formula	system	functional	remark	result
near-interface W_Ga in an a-Al<sub>2</sub>O<sub>3</sub>/a-InGa<sub>3</sub>Zn<sub>2</sub>O<sub>8</sub> stack	0.6 Å into the amorphous InGa3Zn2O8 from interface 1, at a site bonded to 4 O	HISS	one site in one model; one charge is only metastable; the glass itself may hold the carrier; includes a wider rearrangement of the stack; not converged with the cell's size	ε(+2/+1) − E<sub>VBM</sub>, a-InGa<sub>3</sub>Zn<sub>2</sub>O<sub>8</sub> 3.86 eV
O-deficient site (V_O) with added S close to the a-HfO<sub>2</sub>/a-InGa<sub>3</sub>Zn<sub>2</sub>O<sub>8</sub> interface	0.2 Å into the amorphous HfO2 from interface 1	DFT-r2SCAN	one site in one model; one charge is only metastable; the glass itself may hold the carrier; the passivant doesn't stay bonded at the defect; includes a wider rearrangement of the stack; an unsure charge correction; the same calculation in HSE06 missed its lab check	ε(+6/+5) − E<sub>VBM</sub>, a-InGa<sub>3</sub>Zn<sub>2</sub>O<sub>8</sub> 2.12 eV